First-principles data

When Co [P63/mmc] (in hydrostatic tension) is calculated with PBEsol (remark: past the first instability in PBEsol), the total magnetic moment of the 2-atom cell at 8% mean linear strain is 3.48 μ_B, the total magnetic moment of the 2-atom cell at 10% mean linear strain is 3.55 μ_B, the total magnetic moment of the 2-atom cell at 12% mean linear strain is 3.63 μ_B, the total magnetic moment of the 2-atom cell at 14% mean linear strain is 3.69 μ_B, the total magnetic moment of the 2-atom cell at 16% mean linear strain is 3.75 μ_B and the total magnetic moment of the 2-atom cell at 18% mean linear strain is 3.8 μ_B.